DFT results

compound	space group	system	method	remark	result
trigonal Br1 N1 Zn2	P3m1, #156	-	PBE+D3(BJ)	without LO-TO splitting	highest optical phonon frequency at Γ 585 1/cm
orthorhombic ordered Sn₀.₂₅Si₀.₇₅O₂	Cmmm, #65	-	HSEsol	-	calculated bandgap energy 5.30 eV
trigonal ordered Si₀.₅Ge₀.₅	P3̄m1, #164	with the lattice vectors of SiSn	GFN1-xTB (tight binding)	-	lowest zone-center optical phonon frequency (negative if imaginary) 79.07 1/cm
orthorhombic ordered InP₀.₇₅Sb₀.₂₅	Amm2, #38	-	PET-MAD-S 1.6+D3(BJ) (machine-learned potential)	-	K0 60 GPa
rhombohedral Al1 Ga2 N3	R3, #146	-	PBE	without LO-TO splitting	highest optical phonon frequency at Γ 676 1/cm
rhombohedral Li1 Sc1 Te2	R3̄m, #166	-	PET-OMat-S (machine-learned potential)	-	K0 35 GPa
monoclinic In1 La2 O6 Sc1	P2₁/c, #14	-1.2% (001) biaxial strain	vdW-DF-C09	-	harmonic mean of the directional hole effective masses 1.166 m0
orthorhombic B2 Mn1 Ni2 O6	Pnnm, #58	-	PBE+U	-	lattice parameter a 4.607 angstrom; unit cell dimension b 5.581 angstrom; cell parameter along the c axis 8.340 angstrom
orthorhombic Al1 Ga1 In1 P3	Imm2, #44	-	GFN1-xTB (tight binding)	-	Voigt–Reuss–Hill shear modulus 33.39 GPa; aggregate Young's modulus Y (VRH) 86.73 GPa; ν (Hill average) 0.299; empirical-model Hv 5.042 GPa; longitudinal wave speed cL in a polycrystal 5.654 km/s; polycrystalline shear wave velocity 3.028 km/s
orthorhombic N1 Ru2 S1	Pmm2, #25	-	LDA	-	formation energy per atom 0.16 eV per atom
monoclinic Mo2 S3 Te5 W2	Pm, #6	-	PET-MAD-S 1.6+D3(BJ) (machine-learned potential)	-	lowest zone-center optical phonon frequency (negative if imaginary) 15.40 1/cm
trigonal Ag3 Au5 Sn8	P3̄m1, #164	-	PBEsol	-	density of states N(E) averaged over approximately EF ± 0.4 eV 0.355 states/eV per atom
rhombohedral Ge1 Sb2 Se4	R3m, #160	-	PBEsol	doubtful: the gap is so narrow that the bands may be inverted	harmonic mean of the directional hole effective masses 0.172 m0
tetragonal Ge2 Hf1 O8 Zr1	I4̄m2, #119	-	r2SCAN+rVV10	-	cell volume per atom 11.7 Å3/atom
hexagonal molybdenum diboride (MoB₂)	P6₃/mmc, #194	-	LDA	-	density of states N(E) averaged over approximately EF ± 0.4 eV 0.291 states/eV per atom
trigonal C1 Ge2 Si2 Sn1	P3m1, #156	-	PBE	doubtful: it includes the strain energy of another functional's geometry	formation energy per atom 0.51 eV per atom